formula, system, functional, remark, result
gas-phase reaction Nb((CH3)3CN)(N(CH3)2)3 → Nb(CH3C(CH3)N)(N(CH3)2)3 + CH3, -, PBE0-D3(BJ), not checked against measurements, ΔrH(298 K) 264.0 kJ mol⁻¹; reaction entropy at 298 K and 1 bar 183 J/(mol K)
gas-phase ligand-exchange reaction MoBr₄ + SiH₂Cl₂ → MoBr₃Cl + SiH₂BrCl, -, PBE0-D3(BJ)//ωB97X-D3(BJ), not checked against measurements, ΔrH(298 K) 11.8 kJ mol⁻¹
gas-phase reaction CH2CHNCH2 → CH2CNCH2 + H, -, optB88-vdW//PBE0-D3(BJ), not checked against measurements, ΔrH(298 K) 382.6 kJ mol⁻¹
silyl-transfer reaction RuCl₄ + SiH₄ → Ru(SiH₃)Cl₃ + HCl in the gas phase, -, PBE0-D3(BJ)//ωB97X-D3(BJ), "not checked against measurements; a ground state's spin is unsure; a species has a lower, rearranged form", ΔrH(298 K) -50.4 kJ mol⁻¹
the gas-phase reaction Sn(vinyl)Cl3 → SnHCl3 + C2H2, -, r2SCAN-D4//PBE0-D3(BJ), not checked against measurements, ΔH_rxn at 298 K 182.6 kJ mol⁻¹
gas-phase reaction Hf(CH3O)3Cp + cyclo[OSiH2OSiH2OSiH2] → Hf(OSiH2OSiH2OSiH2OCH3)(CH3O)2Cp, second reactant: a molecular model of a siloxane ring of three Si; surface modeled: silica, PBE0-D3(BJ)//ωB97X-D3(BJ), "not checked against measurements; the new group bends back onto the metal, which a surface may not allow; a species has a lower, rearranged form; the bond is only partly broken in the product", ΔrH(298 K) -52.2 kJ mol⁻¹
gas-phase reaction NbOCl3 → NbCl3 + O, -, rev-vdW-DF2//PBE0-D3(BJ), not checked against measurements, ΔrH(298 K) 795.7 kJ mol⁻¹
gas-phase reaction Ru(thd)2(CO)2 + NH3 → Ru(NH2)(thd)(CO)2 + Hthd, "thd: 2,2,6,6-tetramethyl-3,5-heptanedionato", ωB97M(2)//PBE0-D3(BJ), not checked against measurements, ΔH_rxn at 298 K 156.7 kJ mol⁻¹
the gas-phase abstraction MoO2F2 + SiH3 → MoO2F + SiH3F, -, ωB97M-V//ωB97X-D3(BJ), this method missed its lab check on transition metals' reaction enthalpies, ΔrH(298 K) -91.1 kJ mol⁻¹; Gibbs free energy change for the reaction at 100 °C and 1 bar -96.9 kJ mol⁻¹; Gibbs free energy change for the reaction at 200 °C and 1 bar -98.1 kJ mol⁻¹; Gibbs free energy change for the reaction at 300 °C and 1 bar -99.2 kJ mol⁻¹; Gibbs free energy change for the reaction at 400 °C and 1 bar -100.2 kJ mol⁻¹
gas-phase reaction vtms → SiH(CH3)3 + C2H2, "vtms: vinyltrimethylsilane, SiC5H12", r2SCAN+rVV10//PBE0-D3(BJ), not checked against measurements, ΔrH(298 K) 193.3 kJ mol⁻¹
gas-phase reaction B(nBu)Cl2 → BHCl2 + C4H8, C4H8: 1-butene, PBE0-D3(BJ), not checked against measurements, ΔH_rxn at 298 K 147.9 kJ mol⁻¹; reaction entropy at 298 K and 1 bar 163 J/(mol K)
gas-phase oxidative addition of H₂ to CuI to form CuH₂I, -, PBE0-D3(BJ)//ωB97X-D3(BJ), "the same calculation in ωB97M-V missed its lab check on transition metals' reaction enthalpies; a species has a lower, rearranged form; the path may end in a higher isomer of the product; a species is a high-lying triplet, not what would really form", ΔrH(298 K) 229.9 kJ mol⁻¹
gas-phase reaction WF6 + SiH3NHSiH3 → W(N(SiH3)2)F5 + HF, second reactant: a molecular model of an imide bridge; surface modeled: silicon nitride, CCSD(T)//ωB97X-D3(BJ), not checked against measurements, ΔrH(298 K) 27.9 kJ mol⁻¹
the gas-phase reaction VI4 + NH3 → VI3(NH2) + HI, -, PBE0-D3(BJ), not checked against measurements, ΔH_rxn at 298 K 40.3 kJ mol⁻¹; reaction entropy at 298 K and 1 bar 25 J/(mol K)
gas-phase reaction Ir(iPr-amd)(CO)2 + H2 → IrH(CO)2 + HiPr-amd, "iPr-amd: N,N'-diisopropylacetamidinato", ωB97M-V//PBE0-D3(BJ), not checked against measurements, "ΔH_rxn at 298 K 178.5 kJ mol⁻¹; ΔrG (298 K, 1 bar) 155 kJ mol⁻¹; ΔrG (500 K, 1 bar) 137 kJ mol⁻¹; ΔrG (700 K, 1 bar) 120 kJ mol⁻¹"
gas-phase reaction SiMe(OMe)3 + NH3 → Si(NH2)(OMe)3 + CH4, -, PBE0-D3(BJ), -, ΔH_rxn at 298 K -61.2 kJ mol⁻¹; reaction entropy at 298 K and 1 bar -10 J/(mol K)
gas-phase reaction Mo(N(CH3)2)4 → MoH(N(CH3)2)3 + CH3NCH2, -, PBE0-D3(BJ), not checked against measurements; a ground state's spin is unsure, ΔrH(298 K) 180.8 kJ mol⁻¹; reaction entropy at 298 K and 1 bar 216 J/(mol K)
gas-phase conversion of Co(CH₂CHCH₂)(CO)₃ to Co(NH₂NH)(CO)₃ via protonolysis by N₂H₄ with release of CH₃CHCH₂, -, PBE0-D3(BJ)//ωB97X-D3(BJ), the same calculation in ωB97M-V missed its lab check on transition metals' reaction enthalpies, ΔrH(298 K) 32.8 kJ mol⁻¹
gas-phase reaction Hf(N(CH3)2)3Cp + C6H5OH → Hf(OC6H5)(N(CH3)2)3 + CpH, "second reactant: a molecular model of a phenolic hydroxyl; surface modeled: an oxidised carbon mask, or a resist", PW6B95-D3(BJ)//ωB97X-D3(BJ), not checked against measurements, ΔrH(298 K) 9.6 kJ mol⁻¹
gas-phase ligand-exchange reaction MoF₅ + Al(CH₃)₂Cl → MoClF₄ + Al(CH₃)₂F, -, CCSD(T)//ωB97X-D3(BJ), not checked against measurements, ΔrH(298 K) -32.9 kJ mol⁻¹
gas-phase reaction SiCl2(CH3)2 → SiClCH3 + CH3Cl, -, ωB97M-V//PBE0-D3(BJ), not checked against measurements, ΔrH(298 K) 363.3 kJ mol⁻¹
gas-phase ligand-exchange reaction SiCl₄ + AlH(CH₃)₂ → SiHCl₃ + Al(CH₃)₂Cl, -, PBE0-D3(BJ)//ωB97X-D3(BJ), not checked against measurements, ΔrH(298 K) -85.3 kJ mol⁻¹
gas-phase reaction cyclo[CH(CH2CH3)CH2CH2CH2CH2CH2] → cyclo[CH(CH2CH3)CH2CH2CH2CHCH] + H2, -, r2SCAN-D4//PBE0-D3(BJ), not checked against measurements, ΔrH(298 K) 122.8 kJ mol⁻¹
gas-phase reaction Al(CH3CH(CH3)O)(CH3)2 + Si(O)(OSiH3)3 → Al(CH3CH(CH3)O)(CH2)(CH3) + Si(OH)(OSiH3)3, "second reactant: a molecular model of a non-bridging oxygen, which is an Si-O radical; surface modeled: silica", PW6B95-D3(BJ)//ωB97X-D3(BJ), "not checked against measurements; the pair has a much lower bound form, so the molecule may stay on the site instead", ΔrH(298 K) -87.7 kJ mol⁻¹
gas-phase reaction CHCCHCHCCH → CHCCHCHCC + H, -, optB88-vdW//PBE0-D3(BJ), not checked against measurements, ΔrH(298 K) 511.1 kJ mol⁻¹
gas-phase reaction cyclo[CH2CH2CH2CHCH] → CpH + H2, -, r2SCAN-D4//PBE0-D3(BJ), not checked against measurements, ΔrH(298 K) 98.1 kJ mol⁻¹
the gas-phase reaction MoCl5 + Si(OOH)(OSiH3)3 → Mo(OOSi(OSiH3)3)Cl4 + HCl, second reactant: a molecular model of a hydroperoxide; surface modeled: silica, PBE0-D3(BJ)//ωB97X-D3(BJ), "not checked against measurements; the new group bends back onto the metal, which a surface may not allow", ΔrH(298 K) -30.8 kJ mol⁻¹
gas-phase reaction SiI3N(CH3)2 → CH3NCH2 + SiHI3, -, PBE0-D3(BJ), not checked against measurements, ΔrH(298 K) 172.5 kJ mol⁻¹; reaction entropy at 298 K and 1 bar 166 J/(mol K)
gas-phase ligand-exchange reaction BCl₃ + Zn(C₂H₅)₂ → BCl₂CH₂CH₃ + Zn(C₂H₅)Cl, -, CCSD(T)//ωB97X-D3(BJ), not checked against measurements, ΔrH(298 K) -109.6 kJ mol⁻¹
gas-phase reaction Pd(hfac)2 + NH3 → Pd(NH2)(hfac) + Hhfac, hfac: hexafluoroacetylacetonato, ωB97M(2)//PBE0-D3(BJ), not checked against measurements, ΔH_rxn at 298 K 176.1 kJ mol⁻¹
gas-phase reaction Ru(EtCp)(dmpd) + Si(OH)(NH2)3 → Ru(OSi(NH2)3)(dmpd) + EtCpH, "second reactant: a molecular model of a silanol on nitride; surface modeled: silicon nitride; EtCpH: 1-ethylcyclopentadiene, dmpd: 2,4-dimethylpentadienyl", ωB97M-V//ωB97X-D3(BJ), "not checked against measurements; the new group bends back onto the metal, which a surface may not allow", ΔrH(298 K) 161.9 kJ mol⁻¹; Gibbs free energy change for the reaction at 100 °C and 1 bar 158.5 kJ mol⁻¹; Gibbs free energy change for the reaction at 200 °C and 1 bar 158.5 kJ mol⁻¹; Gibbs free energy change for the reaction at 300 °C and 1 bar 158.8 kJ mol⁻¹; Gibbs free energy change for the reaction at 400 °C and 1 bar 159.3 kJ mol⁻¹
the gas-phase protolysis Rh(Me-amd)(CO)2 + CH3OH → Rh(CH3O)(CO)2 + HMe-amd, "HMe-amd: N,N'-dimethylacetamidine, Me-amd: N,N'-dimethylacetamidinate", PW6B95-D3(BJ)//ωB97X-D3(BJ), the same calculation in ωB97M-V missed its lab check on transition metals' reaction enthalpies, ΔrH(298 K) 120.9 kJ mol⁻¹